Formula & Space group & Case & Method & Result \\
\hline
Ca2HfO4 & Pbam & Al on Hf's site, in the growth that favours it most & r2SCAN with HSE06 band edges & defect formation energy of the 0 charge state for E_F at the valence band edge 2.06 eV; defect formation energy of the -1 charge state for E_F at the valence band edge 3.26 eV \\
La6RuIrAu2 & P21/c & - & r2SCAN & principal component of the electric field gradient at the iridium site 10.2 ×10²¹ V/m²; EFG asymmetry (Ir) 0.59 \\